Calculated properties

Crystal, Space group, System, Method, Result
BaRhSi, "P213, No. 198", elements: metals, DFT-r2SCAN, minimum swap energy ΔE_swap over pairs of unlike atoms 1.45 eV
La2AlIrO6, "P21/c, No. 14", -, DFT-PBEsol, net spin moment 0.0 μB/atom
CdZnS2, Cmmm, -, r2SCAN+rVV10, volumetric mass density 4.33 g cm⁻³; formation energy with respect to competing phases 65 meV/atom; cohesive energy Ec 3.09 eV/atom
Cu2Ti3O7, P-1, -, r2SCAN+U, theoretical minimum direct band gap 1.48 eV
Ba6Sr4La2Cu3O6N6, "Immm, No. 71", -, DFT-PBEsol, net spin moment 0.0 μB/atom
ordered In0.5Al0.5F2, "Cmcm, No. 63", -, DFT-r2SCAN, net spin moment 0.0 μB/atom
Sc23SnSe24S24, "P1, No. 1", -, DFT-HSE06, theoretical Eg 0.9 eV
NiIn3 (101) surface, "I4/mmm, No. 139", ISPIN = 1, RPBE, specific surface energy 0.5 J/m^2